Calculated properties

| Crystal | Space group | Case | Functional | Result | experimental value |
|---|---|---|---|---|---|
| InSe2Ta | P-6m2, #187 | - | PBEsol | average DOS within approximately ±0.2 eV of the Fermi level 0.385 states/eV per atom; average Fermi velocity 4.483 10⁵ m/s; unscreened plasma energy averaged over polarisation directions 3.344 eV; ab-plane unscreened plasma frequency 3.539 eV; direction-averaged resistivity scaling figure of merit (ρ0λ) 24.72 10⁻¹⁶ Ω m²; ρλ perpendicular to the c-axis 22.10 10⁻¹⁶ Ω m² | - |
| InGaN2 | P3m1 | - | LDA | softest optical mode frequency at q = 0 (negative if unstable) 102.2 cm^-1 | - |
| Ca2HgSb | Fm-3m | +1% biaxial strain in the (111) plane | PBEsol | average DOS within approximately ±0.2 eV of the Fermi level 0.757 states/eV per atom; average Fermi velocity 5.636 10⁵ m/s; mean in-plane stress σ∥ (positive = tensile) 0.708 GPa | - |
| PbHfO3 | Pm-3m | on the lattice of PbTiO3 | PBE+U | bulk modulus B 289 GPa | unstrained PbHfO3 (orthorhombic perovskite, Pbam): bulk modulus 142 GPa |